Calculated properties

According to r2SCAN, static, by perturbation theory, KSrBP2O8 (Cc, no. 9) has a static d for like polarisations in the best direction of 0.739 pm/V and a powder's static d of 0.44 pm/V.
According to r2SCAN, static, by perturbation theory, β-NaAlO2 has a static d for like polarisations in the best direction of 0.544 pm/V and a powder's static d of 0.25 pm/V.